Within r²SCAN, monoclinic FeK2O12Pu3 (C2/m) is found to have a mean atomic volume of 17.1 Å³/atom.
orthorhombic Cl5Na2Np (Cmcm) was studied in r²SCAN+U, where its magnetic polarization J equals 0.18 T.
orthorhombic Br2H2HgSe (Cmc21) was studied in r²SCAN+rVV10, where its main component V_zz of the EFG tensor at H equals 1.37 ×10²¹ V/m², its H quadrupolar asymmetry parameter η_Q equals 0.05, its H quadrupolar coupling constant C_Q (absolute value) equals 0.095 MHz, its highest pure quadrupole resonance frequency of hydrogen equals 0.072 MHz, its main component V_zz of the EFG tensor at Se equals -21.2 ×10²¹ V/m² and its Se quadrupolar asymmetry parameter η_Q equals 0.95.
Within r²SCAN+rVV10, orthorhombic BaCoSb2 (Cmcm) is found to have a highest spin moment in any atom-centred sphere of 1.21 μB.